When a Si atom (bonded to 3 N and H) of intact adsorbed SiH(NMe2)3 on Ir(111) with one fcc-bound O atom per four top-layer Ir atoms (2×2 periodicity) (0.98 nm⁻² coverage) is calculated with r2SCAN on r2SCAN+rVV10 geometries (remark: at best metastable, as a reacted form is lower), the Bader charge of Si (ground state) is 2.93 e, the Bader charge of Si (with the core hole, counting its charge) is 2.57 e and the adsorbate's gain of Bader electrons with the core hole (which overstates the charge transfer) is 0.56. When a vacancy–silicon defect pair (V_Al–Si_Al) in sapphire (aluminium oxide) (charge -2, atom: Si with 6 O at 1.76 to 1.87 Å, part of the defect) is calculated with DFT-r2SCAN, the Bader charge of Si (ground state) is 3.22 e. We ran r2SCAN on r2SCAN+rVV10 geometries on a surface Si atom (bonded to H and 2 Si, and to C of the adsorbate; 1.4 Å below the adsorbate-free surface's top heavy atom) beside reacted acetic acid (inserted into a surface Si-Si bond) on Si(100)-(2×1) with one OH and one H coadsorbed on each dimer in a non-alternating arrangement along the row (0.85 nm⁻² coverage) (remark: other products may be lower) and found that its Bader charge of Si (ground state) is 1.23 e and its Bader charge of Si (with the core hole, counting its charge) is -0.03 e. We ran r2SCAN on r2SCAN+rVV10 geometries on a surface Si atom (bonded to 4 Ni and Si, and to Si of the adsorbate; 0.1 Å above the adsorbate-free surface's top heavy atom) beside reacted SiH2Cl2 (split into ClH2Si (on Ni and Si) and Cl (on Si)) on bare NiSi(010), in the setting Pnma, whose b is the shortest axis (coverage 0.89 per nm²) (remark: the thin slab distorts; the surface is metastable, as it has a lower form; other products may be lower) and found that its Bader charge of Si (ground state) is 0.38 e and its Bader charge of Si (with the core hole, counting its charge) is -0.82 e. We ran r2SCAN on r2SCAN+rVV10 geometries on a surface Si atom (bonded to 3 Co, and to N of the adsorbate; 0.1 Å above the adsorbate-free surface's top heavy atom) beside intact adsorbed ZrCp(NMe2)3 on bare CoSi2(111), ending in a Si-Co-Si trilayer (coverage 0.91 per nm²) and found that its Bader charge of Si (ground state) is 0.93 e and its Bader charge of Si (with the core hole, counting its charge) is 0.08 e. We ran r2SCAN on r2SCAN+rVV10 geometries on a surface Si atom (bonded to 3 O, and to O of the adsorbate; 1.8 Å below the adsorbate-free surface's top heavy atom) beside reacted HCHO (turned into CH3O2 (with OH from the slab, on Si)) on α-cristobalite SiO2(101) with 4.9 single silanols per nm² (coverage 0.61 per nm²) (remark: other products may be lower) and found that its Bader charge of Si (ground state) is 3.23 e and its Bader charge of Si (with the core hole, counting its charge) is 3.50 e. We ran DFT-r2SCAN on niobium substituting for silicon in β-silicon nitride (space group P6_3/m) (charge +1, atom: Si with 4 N at 1.72 to 1.75 Å, 3.0 Å from the defect) and found that its Bader charge of Si (ground state) is 3.08 e and its change in the Bader charge of Si (from the perfect crystal) is 0.00 e. We ran DFT-r2SCAN on a Si atom (bonded to 2 O at 1.63 to 1.73 Å, 1 C at 1.74 Å and 1 N at 1.83 Å; bonded to the added C; 1.9 Å into the amorphous SiO2 from the electrode's outer plane) at C on O's site (2.7 Å into the amorphous SiO2 from the electrode's outer plane) in a stack of a-SiO2 between two TiN(001) contacts (1.7 extra O/nm²) (remark: one small model of the interface; atoms move off their sites) and found that its Bader charge of Si (ground state) is 3.16 e and its gain of electrons on the atom with a core hole (in the bands within about 1 eV of the Fermi level) is 0.01. When a Si atom (in H4NSi3; bonded to H and N, and to O and 2 Ru of the surface; one of 2 alike) of reacted trisilylamine (split into H4NSi3 (on O and Ru) and 5 × H (on Ru)) on O(2×2)/Ru(0001) surface with hcp-site O at 1/4 ML coverage (0.99 nm⁻² coverage) is calculated with r2SCAN on r2SCAN+rVV10 geometries (remark: other products may be lower), the Bader charge of Si (ground state) is 2.29 e, the Bader charge of Si (with the core hole, counting its charge) is 1.58 e and the adsorbate's gain of Bader electrons with the core hole (which overstates the charge transfer) is 1.37. When a Si atom (in Cl3Si; bonded to 3 Cl, and to 2 Mo of the surface) of the adsorbed product of the step SiCl4 → SiCl3* + Cl* on bare Mo(110) slab (0.89 nm⁻² coverage) is calculated with r2SCAN on r2SCAN+rVV10 geometries (remark: the product may have lower forms), the Bader charge of Si (ground state) is 1.46 e, the Bader charge of Si (with the core hole, counting its charge) is 0.75 e and the adsorbate's gain of Bader electrons with the core hole (which overstates the charge transfer) is 1.11. We ran r2SCAN on r2SCAN+rVV10 geometries on a Si atom (in ClSi; bonded to Cl, and to 3 Rh of the surface) of reacted SiH3Cl (split into ClSi (on Rh) and 3 × H (on Rh)) on bare Rh(111) slab (1.01 nm⁻² coverage) (remark: other products may be lower) and found that its Bader charge of Si (ground state) is 1.70 e, its Bader charge of Si (with the core hole, counting its charge) is 0.69 e and its adsorbate's gain of Bader electrons with the core hole (which overstates the charge transfer) is 1.78. When a fluorine–boron defect pair (F_C–B_C) in 4H-silicon carbide (4H polytype, charge state +2, at the C site with 4 Si neighbors at 1.89 Å and the C site with 4 Si neighbors at 1.88–1.90 Å) is calculated with DFT-r2SCAN, the Bader charge of Si (one atom 1.4 Å from the defect's centre) is 2.40 e, the Bader charge of Si (mean over 2 atoms 2.6 Å from the defect's centre, the lower in value of 2 sorts there) is 2.60 e, the Bader charge of Si (mean over 2 atoms 2.6 Å from the defect's centre, the higher in value of 2 sorts there) is 2.67 e, the Bader charge of C (mean over 2 atoms 2.7 Å from the defect's centre) is -2.73 e, the Bader charge of Si (one atom 3.3 Å from the defect's centre) is 2.81 e and the Bader charge of C (mean over 2 atoms 3.4 Å from the defect's centre) is -2.72 e. When a surface Si atom (bonded to 3 Ge, and to O of the adsorbate; 2.8 Å below the adsorbate-free surface's top heavy atom) beside reacted H2O2 (split into O (on Si), OH (on Si) and H2O (with OH from the slab, with no bond to the surface)) on Si0.5Ge0.5(100), with OH on each dimer's Si and H on its Ge, on alternate sides of the row (coverage 0.82 per nm²) is calculated with r2SCAN on r2SCAN+rVV10 geometries (remark: one random arrangement of the alloy; other products may be lower), the Bader charge of Si (ground state) is 1.14 e and the Bader charge of Si (with the core hole, counting its charge) is 0.38 e. When a surface Si atom (bonded to 2 Si and 4 Ti, and to S of the adsorbate; 0.1 Å above the adsorbate-free surface's top heavy atom) beside reacted H2S (split into SH (on Si and Ti) and H (on Si and Ti)) on bare C54-TiSi2(001) (coverage 0.64 per nm²) is calculated with r2SCAN on r2SCAN+rVV10 geometries (remark: the thin slab distorts; the surface is metastable, as it has a lower form; other products may be lower), the Bader charge of Si (ground state) is -0.08 e and the Bader charge of Si (with the core hole, counting its charge) is -0.70 e.